Calculated properties

| Formula | Space group | System | Functional | Remark | Defect formation energy [eV] |
|---|---|---|---|---|---|
| TaMo3S8 | Pmm2 | neutral oxygen interstitial (O_i), 24-atom supercell, referenced to the pure elements | DFT (LDA) | doubtful: it includes the strain energy of another functional's geometry | -0.75 |
| NbW3 | P4/mmm | neutral vacant tungsten site (VW) (next to 8 W), 32-atom cell, Nb-rich growth conditions | PET-MAD-S 1.6 (machine-learned potential) | - | 4.12 |
| GeSi9 | R3m | neutral germanium antisite on the silicon site (GeSi) (site 3 of 9), 30-atom cell, Ge-rich growth conditions | r2SCAN+rVV10 | doubtful: it includes the strain energy of another functional's geometry | 0.04 |
| Cu2Zn | I4/mmm | neutral nitrogen interstitial (N_i), 27-atom supercell, referenced to the pure elements | MACE-MPA-0 (machine-learned potential) | - | 1.83 |